DFT results

Within GGA-PBEsol, the band of the antisymmetric Si-Cl stretch of Cl bonded to Si (mixed with the skeletal bend at Si bonded to C, two Cl and O; one mode per cell) at the reacting site after the step O-H* + Si(nPr)Cl3 → O-Si(nPr)Cl2* + HCl on hydroxylated (101) face of α-cristobalite SiO2 with 4.9 OH nm⁻² present as single silanols (1.6 nm² supercell) (remark: not checked against measurements; the product may have lower forms) is found to have an infrared intensity (per cell, field normal to the surface) of 3.8 km/mol.
Within rev-vdW-DF2, the band of the Si-Si stretch of SiH2 bonded to C and Si (mixed with the motion of the slab's own bonds; one mode per cell) at the reacting site after the step SiH3CH3(g) → SiH2CH3* + H* (at the two atoms of one dimer (bare Si and bare Si)) on bare Si(001) slab with the (2×1) reconstruction (2.4 nm² supercell) (remark: not checked against measurements; the product may have lower forms) is found to have an infrared intensity (per cell, field normal to the surface) of 0.7 km/mol.